Computed values

r2SCAN gives Sc₂MgCu₂Au₂Al [P-4m2] a volume of 16.7 Å³ per atom.
r2SCAN+rVV10 shifted to the HSE06 gap gives RaB₂H₆ [R3m] a refractive index at long wavelengths of 1.78, an electronic permittivity of 3.17, a refractive index at 589 nm of 1.81, a birefringence at long wavelengths of 0.027, a birefringence at 589 nm of 0.026 and a Abbe number of 37.